First-principles data

| formula | space group | functional | calculated bandgap energy [eV] |
|---|---|---|---|
| GeN$_2$V$_4$Zn | P$\bar{6}$m2, #187 | r²SCAN | 0.00 |